{"compound": "KLi₂Sb", "space_group": "R3̄m", "method": "LDA", "mean atomic volume [A^3/atom]": 25.3}